Calculated properties

compound & space group & case & functional & remark & result \\
\hline
bare RuAl(110) & - & N atom (bonded to 2 H and N, and to Ru of the surface; one of 2 alike) of intact adsorbed N2H4, coverage 1.00 per nm² & r2SCAN ΔSCF on r2SCAN+rVV10 geometries & not checked against measurements & core-level N 1s binding-energy shift (relative to N bonded to 2 H and N in gaseous N2H4, after adding the adsorbate-free surface's work function) 0.01 eV; initial-state part of the N 1s shift (relative to N bonded to 2 H and N in gaseous N2H4, after adding the adsorbate-free surface's work function) 3.66 eV; final-state (screening) part of the N 1s shift (relative to N bonded to 2 H and N in gaseous N2H4, after adding the adsorbate-free surface's work function) -3.65 eV \\
wurtzite GaN & - & vacant gallium site (Va$_{Ga}$), charge -3, atom: N with 3 Ga at 1.84 to 1.85 Å, 2.1 Å from the defect & r2SCAN ΔSCF & such values missed their lab check & core-level N 1s binding-energy shift (relative to the perfect crystal) -2.54 eV; initial-state part of the N 1s shift (relative to the perfect crystal) -2.60 eV; final-state (screening) part of the N 1s shift (relative to the perfect crystal) 0.06 eV \\
β-Si$_3$N$_4$ & No. 176 & carbon substitutional on silicon adjacent to a hydrogen interstitial defect (C$_{Si}$–H$_{i}$), charge +1, atom: N with 1 C at 1.37 Å and 2 Si at 1.82 Å, 1.4 Å from the defect & r2SCAN ΔSCF & such values missed their lab check & core-level N 1s binding-energy shift (relative to the same site in the perfect crystal) 2.01 eV; core-level N 1s binding-energy shift (relative to the mean over N's sites in the perfect crystal) 2.12 eV; initial-state part of the N 1s shift (relative to the same site in the perfect crystal) 2.25 eV; final-state (screening) part of the N 1s shift (relative to the same site in the perfect crystal) -0.24 eV \\
low-cristobalite SiO$_2$ (101) facet terminated by single silanols at 4.9/nm² & - & N atom (in C8H23HfN4; bonded to H, N and Hf; accepting an H bond from O) of the adsorbed product of the step O-Hf(NEtMe)3* + Me2NNH2 → O-Hf(NEtMe)2(NHNMe2)* + HNEtMe (earlier: Hf(NEtMe)4 binds at O-H and loses NEtMe as HNEtMe), coverage 0.61 per nm² & PBEsol ΔSCF on r2SCAN+rVV10 geometries & not checked against measurements; the product may have lower forms & core-level N 1s binding-energy shift (relative to N bonded to 2 H and N in gaseous Me2NNH2) -1.78 eV \\
amorphous InGaZnO4 with 6.9 OH per nm² & - & N atom (in C10H31N5Ta; bonded to 2 C and Ta; one of 3 alike) of reacted Ta(NMe2)5 (turned into C10H31N5Ta (with H from the slab, on Ga and O)), coverage 0.86 per nm² & HSE06 ΔSCF on r2SCAN+rVV10 geometries & not checked against measurements; one small patch, and a learned potential made the glass; the surface is metastable, as it has a lower form; other products may be lower & core-level N 1s binding-energy shift (relative to N bonded to 2 C and Ta in gaseous Ta(NMe2)5, the mean over its unlike such atoms) 0.13 eV \\
β-phase Ga$_2$O$_3$ (010) facet with a hydroxyl layer of 5.8 terminally bound and 5.8 bridge-bonded OH per nm² & - & N atom (in C6H18HfN3; bonded to 2 C and Hf, and to Ga of the surface) of the adsorbed product of the step O-H* + Hf(NMe2)4 → O-Hf(NMe2)3* + HNMe2, coverage 0.73 per nm² & PBEsol ΔSCF on r2SCAN+rVV10 geometries & not checked against measurements; the product may have lower forms & core-level N 1s binding-energy shift (relative to N bonded to 2 C and Hf in gaseous Hf(NMe2)4) -0.30 eV \\
rutile GeO$_2$ & No. 136 & nitrogen substitutional on oxygen adjacent to a hydrogen interstitial defect (N$_{O}$–H$_{i}$), charge 0, atom: N with 1 H at 1.02 Å, 3 Ge at 1.92 to 1.93 Å and 1 O at 2.49 Å, part of the defect & PBEsol ΔSCF on r2SCAN geometries & such values missed their lab check & core-level N 1s binding-energy shift (relative to N on O's site at charge -1) 2.06 eV \\
pristine ruthenium (0001) substrate & - & N atom (bonded to 2 C and Ti) of intact adsorbed Ti(NMe2)4, coverage 0.99 per nm² & RPBE ΔSCF on r2SCAN+rVV10 geometries & not checked against measurements; the hole is probably overscreened in this small cell; a charge-transfer final state, so the main line may lie higher & core-level N 1s binding-energy shift (relative to N bonded to 2 C and Ti in gaseous Ti(NMe2)4, after adding the adsorbate-free surface's work function) -0.15 eV \\
pristine cobalt (0001) substrate & - & N atom (bonded to 3 Co of the surface) of reacted NF3 (split into N (on Co) and 3 × F (on Co)), coverage 1.19 per nm² & r2SCAN ΔSCF on r2SCAN+rVV10 geometries & not checked against measurements; other products may be lower & core-level N 1s binding-energy shift (relative to N bonded to 3 F in gaseous NF3, after adding the adsorbate-free surface's work function) -12.97 eV; initial-state part of the N 1s shift (relative to N bonded to 3 F in gaseous NF3, after adding the adsorbate-free surface's work function) -6.79 eV; final-state (screening) part of the N 1s shift (relative to N bonded to 3 F in gaseous NF3, after adding the adsorbate-free surface's work function) -6.18 eV \\
bare Ir(111) & - & N atom (in FN; bonded to F, and to Ir of the surface) of reacted NF3 (split into FN (on Ir) and 2 × F (on Ir)), coverage 0.98 per nm² & r2SCAN ΔSCF on r2SCAN+rVV10 geometries & not checked against measurements; other products may be lower & core-level N 1s binding-energy shift (relative to N bonded to 3 F in gaseous NF3, after adding the adsorbate-free surface's work function) -10.48 eV; initial-state part of the N 1s shift (relative to N bonded to 3 F in gaseous NF3, after adding the adsorbate-free surface's work function) -4.18 eV; final-state (screening) part of the N 1s shift (relative to N bonded to 3 F in gaseous NF3, after adding the adsorbate-free surface's work function) -6.30 eV \\
bare NiSi(010), in the setting Pnma, whose b is the shortest axis & - & N atom (bonded to 2 Si and 2 Ni of the surface) of reacted NO (split into N (on Ni and Si) and O (on Si)), coverage 0.89 per nm² & PBEsol ΔSCF on r2SCAN+rVV10 geometries & not checked against measurements; the thin slab distorts; the surface is metastable, as it has a lower form; other products may be lower & core-level N 1s binding-energy shift (relative to N bonded to 3 H in gaseous NH3, after adding the adsorbate-free surface's work function) -3.94 eV \\
zinc-blende GaAs & - & arsenic-on-gallium antisite adjacent to a nitrogen substitutional on arsenic (As$_{Ga}$–N$_{As}$), charge 0, atom: N with 3 Ga at 1.92 to 1.93 Å, part of the defect & r2SCAN ΔSCF & such values missed their lab check; one k-point can split like atoms by about 0.3 eV & core-level N 1s binding-energy shift (relative to N on As's site at charge 0) -1.37 eV; initial-state part of the N 1s shift (relative to N on As's site at charge 0) -1.49 eV; final-state (screening) part of the N 1s shift (relative to N on As's site at charge 0) 0.12 eV \\
w-AlN & - & gallium substitutional on aluminum adjacent to a hydrogen interstitial defect (Ga$_{Al}$–H$_{i}$), charge -1, atom: N with 3 Al at 1.85 to 1.92 Å and 1 Ga at 1.94 Å, 1.9 Å from the defect & r2SCAN ΔSCF & such values missed their lab check & core-level N 1s binding-energy shift (relative to the perfect crystal) -0.61 eV; initial-state part of the N 1s shift (relative to the perfect crystal) -0.43 eV; final-state (screening) part of the N 1s shift (relative to the perfect crystal) -0.18 eV \\
bare Mo(110) & - & N atom (bonded to 3 Si, and to Mo of the surface) of intact adsorbed trisilylamine, coverage 0.89 per nm² & r2SCAN ΔSCF on r2SCAN+rVV10 geometries & not checked against measurements; partly dissociated, with a bond stretched by over 18%; at best metastable, as a reacted form is lower & core-level N 1s binding-energy shift (relative to N bonded to 3 Si in gaseous SiH3(NSi2H6), after adding the adsorbate-free surface's work function) -1.87 eV; initial-state part of the N 1s shift (relative to N bonded to 3 Si in gaseous SiH3(NSi2H6), after adding the adsorbate-free surface's work function) 1.14 eV; final-state (screening) part of the N 1s shift (relative to N bonded to 3 Si in gaseous SiH3(NSi2H6), after adding the adsorbate-free surface's work function) -3.01 eV \\
diamond cubic Si & No. 227 & substitutional germanium dopant adjacent to a nitrogen interstitial defect (Ge$_{Si}$–N$_{i}$), charge +1, atom: N with 3 Si at 1.70 to 1.78 Å, part of the defect & r2SCAN ΔSCF & such values missed their lab check; one k-point can split like atoms by about 0.3 eV & core-level N 1s binding-energy shift (relative to N on Si's site at charge -1) 0.59 eV; initial-state part of the N 1s shift (relative to N on Si's site at charge -1) 0.27 eV; final-state (screening) part of the N 1s shift (relative to N on Si's site at charge -1) 0.32 eV \\
clean (10-10) surface of wurtzite ZnO & - & N atom (in C2H6N; bonded to 2 C, and to 2 Zn of the surface) of the adsorbed product of the step SiMe3(NMe2) → SiMe3* + NMe2*, coverage 0.75 per nm² & r2SCAN ΔSCF on r2SCAN+rVV10 geometries & not checked against measurements; the product may have lower forms & core-level N 1s binding-energy shift (relative to N bonded to 2 C and Si in gaseous SiMe3(NMe2)) -0.66 eV; initial-state part of the N 1s shift (relative to N bonded to 2 C and Si in gaseous SiMe3(NMe2)) 1.23 eV; final-state (screening) part of the N 1s shift (relative to N bonded to 2 C and Si in gaseous SiMe3(NMe2)) -1.89 eV \\
SiO2 on the polar faces of GaN & - & N atom (bonded to 1 Si at 1.80 Å and 3 Ga at 1.94 to 1.97 Å; 0.7 Å into the GaN from the interface at the N face (000-1) of GaN) in a stack & PBEsol ΔSCF on HSE06 geometries & atoms' shifts narrowly missed their lab check; one small model of the interface & core-level N 1s binding-energy shift (relative to the mean line inside the GaN) 0.28 eV; initial-state part of the N 1s shift (relative to the mean line inside the GaN) -0.07 eV; final-state (screening) part of the N 1s shift (relative to the mean line inside the GaN) 0.35 eV \\
bare α-Al2O3(0001) & - & N atom (bonded to H and 2 C) of intact adsorbed pyrrole, coverage 0.73 per nm² & r2SCAN ΔSCF on r2SCAN+rVV10 geometries & not checked against measurements & core-level N 1s binding-energy shift (relative to N bonded to H and 2 C in gaseous pyrrole) -0.29 eV; initial-state part of the N 1s shift (relative to N bonded to H and 2 C in gaseous pyrrole) 0.78 eV; final-state (screening) part of the N 1s shift (relative to N bonded to H and 2 C in gaseous pyrrole) -1.07 eV \\
SiO2 on Si3N4 & - & N atom (bonded to 3 Si at 1.71 to 1.74 Å; 4.6 Å from the defect's centre; 1.8 Å into the amorphous Si3N4 from the interface) at an O vacancy (charge 0; 1.4 Å into the amorphous SiO2 from the interface) in a stack & PBEsol ΔSCF on HSE06 geometries & atoms' shifts narrowly missed their lab check; one small model of the interface; atoms move off their sites & core-level N 1s binding-energy shift (relative to the same atom without the defect) -0.19 eV; initial-state part of the N 1s shift (relative to the same atom without the defect) -0.19 eV; final-state (screening) part of the N 1s shift (relative to the same atom without the defect) 0.00 eV \\
coherently strained Al$_{0.5}$Ga$_{0.5}$N on GaN(0001) & - & N atom (bonded to 2 Al at 1.91 Å and 2 Ga at 1.96 to 1.97 Å; 6.1 Å into the Al0.5Ga0.5N from the interface at the Ga face (0001) of GaN) in a stack & PBEsol ΔSCF on HSE06 geometries & atoms' shifts narrowly missed their lab check; one small model of the interface; the alloy is an ordered stand-in; includes this model's interface dipole & core-level N 1s binding-energy shift (relative to the mean line inside the GaN) -0.09 eV; initial-state part of the N 1s shift (relative to the mean line inside the GaN) -0.35 eV; final-state (screening) part of the N 1s shift (relative to the mean line inside the GaN) 0.26 eV \\
Ge(100)-(2×1) with two H atoms per dimer, one at each end & - & N atom (in C6H18HfN3; bonded to 2 C and Hf; one of 3 alike) of the adsorbed product of the step Ge-H* + Hf(NMe2)4 → Ge-Hf(NMe2)3* + HNMe2, coverage 0.78 per nm² & PBEsol ΔSCF on r2SCAN+rVV10 geometries & not checked against measurements; the product may have lower forms & core-level N 1s binding-energy shift (relative to N bonded to 2 C and Hf in gaseous Hf(NMe2)4) -0.04 eV \\
am-HfO$_2$ with a surface OH concentration of 6.7 per nm² & - & N atom (bonded to 3 C, and to Hf of the surface) of intact adsorbed NEt3, coverage 0.84 per nm² & PBEsol ΔSCF on r2SCAN+rVV10 geometries & not checked against measurements; one small patch, and a learned potential made the glass & core-level N 1s binding-energy shift (relative to N bonded to 3 C in gaseous NEt3) -0.36 eV \\
clean TiN(100) & - & N atom (bonded to 2 H and C, and to Ti of the surface) of intact adsorbed aniline, coverage 0.86 per nm² & PBEsol ΔSCF on r2SCAN+rVV10 geometries & not checked against measurements & core-level N 1s binding-energy shift (relative to N bonded to 2 H and C in gaseous aniline, after adding the adsorbate-free surface's work function) -1.28 eV \\
4H-SiC & P63mc & N on C's site next to a vacancy of C, 4H polytype, charge +1, on the C site with 4 Si at 1.89 Å and the C site with 4 Si at 1.88 to 1.90 Å, atom: N with 4 Si at 1.88 to 1.90 Å, part of the defect & r2SCAN ΔSCF & such values missed their lab check & core-level N 1s binding-energy shift (relative to N on C's site at charge +1) -0.22 eV; initial-state part of the N 1s shift (relative to N on C's site at charge +1) -0.17 eV; final-state (screening) part of the N 1s shift (relative to N on C's site at charge +1) -0.05 eV \\
pristine copper (111) substrate & - & N atom (bonded to 2 F, and to 2 Cu of the surface) of intact adsorbed NF2, coverage 1.14 per nm² & r2SCAN ΔSCF on r2SCAN+rVV10 geometries & not checked against measurements & core-level N 1s binding-energy shift (relative to N bonded to 3 H in gaseous NH3, after adding the adsorbate-free surface's work function) 0.05 eV; initial-state part of the N 1s shift (relative to N bonded to 3 H in gaseous NH3, after adding the adsorbate-free surface's work function) 5.14 eV; final-state (screening) part of the N 1s shift (relative to N bonded to 3 H in gaseous NH3, after adding the adsorbate-free surface's work function) -5.09 eV \\
pristine CoSi$_2$(111) terminated by a complete Si–Co–Si triple layer & - & N atom (bonded to 3 Si of the surface) of adsorbed atomic N, coverage 0.91 per nm² & PBEsol ΔSCF on r2SCAN+rVV10 geometries & not checked against measurements; a bond of the surface opens & core-level N 1s binding-energy shift (relative to N bonded to 3 H in gaseous NH3, after adding the adsorbate-free surface's work function) -3.50 eV \\
clean MgO(100) & - & N atom (bonded to H and 2 C, and to Mg of the surface) of intact adsorbed HNMe2, coverage 0.71 per nm² & HSE06 ΔSCF on r2SCAN+rVV10 geometries & not checked against measurements & core-level N 1s binding-energy shift (relative to N bonded to H and 2 C in gaseous HNMe2) -0.12 eV \\
Si$_2$N$_2$O/Si(001) stack & - & N atom (bonded to 3 Si at 1.73 to 1.78 Å; 0.4 Å into the Si from the interface) in a stack & r2SCAN ΔSCF on HSE06 geometries & atoms' shifts narrowly missed their lab check; one small model of the interface; includes this model's interface dipole & core-level N 1s binding-energy shift (relative to the mean line inside the amorphous Si2N2O) -0.54 eV \\
clean (001)-oriented C54 TiSi$_2$ surface & - & N atom (bonded to 2 Si and 2 Ti of the surface) of reacted NO (split into N (on Si and Ti) and O (on Si and Ti)), coverage 0.64 per nm² & RPBE ΔSCF on r2SCAN+rVV10 geometries & not checked against measurements; the thin slab distorts; the surface is metastable, as it has a lower form; other products may be lower & core-level N 1s binding-energy shift (relative to N bonded to 3 H in gaseous NH3, after adding the adsorbate-free surface's work function) -5.05 eV \\
pristine tungsten (110) substrate & - & N atom (bonded to 2 C, and to W of the surface) of intact adsorbed pyridine, coverage 0.88 per nm² & r2SCAN ΔSCF on r2SCAN+rVV10 geometries & not checked against measurements & core-level N 1s binding-energy shift (relative to N bonded to 2 C in gaseous pyridine, after adding the adsorbate-free surface's work function) -1.67 eV; initial-state part of the N 1s shift (relative to N bonded to 2 C in gaseous pyridine, after adding the adsorbate-free surface's work function) 1.61 eV; final-state (screening) part of the N 1s shift (relative to N bonded to 2 C in gaseous pyridine, after adding the adsorbate-free surface's work function) -3.28 eV \\
GaN with Si$_3$N$_4$ films on its polar faces & - & N atom (bonded to 1 H at 1.02 Å and 2 Si at 1.77 to 1.80 Å; 1.8 Å into the amorphous Si3N4 from the interface at the N face (000-1) of GaN) in a stack & PBEsol ΔSCF on HSE06 geometries & atoms' shifts narrowly missed their lab check; one small model of the interface; includes this model's interface dipole & core-level N 1s binding-energy shift (relative to the mean line inside the GaN) 0.65 eV; initial-state part of the N 1s shift (relative to the mean line inside the GaN) -0.24 eV; final-state (screening) part of the N 1s shift (relative to the mean line inside the GaN) 0.89 eV \\